Crystal; System; Theory; Remark; Result
hydroxyl-terminated α-Al2O3(0001) at a bridging OH coverage of 15.3 nm⁻²; Al atom (bonded to 3 H and N, and to O of the surface) of intact adsorbed AlH3(NEtMe2), adsorbed at a surface density of 0.73 × 10¹⁴ per cm²; PBEsol ΔSCF on r2SCAN+rVV10 geometries; "its lab check passed, but had no case like this; its calibration, in a metal, may not carry over"; Al 2p3/2 core ionization energy (relative to the vacuum level of the surface with no adsorbate, calibrated using one experimental peak) 77.26 eV
bare AlN(10-10); "surface Al atom (bonded to 3 N, and to F of the adsorbate; 0.8 Å below the adsorbate-free surface's top heavy atom; one of 3 alike) beside reacted F2 (split into 2 × F (on Al)), coverage 1.08 per nm²"; PBEsol ΔSCF on r2SCAN+rVV10 geometries; "its lab check passed, but had no case like this; its calibration, in a metal, may not carry over; other products may be lower"; Al 2p3/2 core ionization energy (relative to the vacuum level of the surface with no adsorbate, calibrated using one experimental peak) 78.10 eV
bare Al(111); "surface Al atom (bonded to 6 Al, and to N of the adsorbate; 0.6 Å above the adsorbate-free surface's top heavy atom; one of 2 alike) beside intact adsorbed Hf(NEtMe)4, coverage 0.69 per nm²"; RPBE ΔSCF on r2SCAN+rVV10 geometries; its lab check passed, but had no case like this; "Al 2p3/2 core-level binding energy relative to E_F (calibrated against one experimental peak) 73.01 eV; Al 2p3/2 core-level shift with respect to the substrate line 0.37 eV"
amorphous SiO2 with 4.1 F atoms/nm²; Al atom (bonded to 3 Cl, and to O of the surface) of intact adsorbed AlCl3, adsorbed at a surface density of 0.69 × 10¹⁴ per cm²; PBEsol ΔSCF on r2SCAN+rVV10 geometries; "its lab check passed, but had no case like this; one small patch, and a learned potential made the glass; the surface is metastable, as it has a lower form; its calibration, in a metal, may not carry over"; Al 2p3/2 core ionization energy (relative to the vacuum level of the surface with no adsorbate, calibrated using one experimental peak) 80.73 eV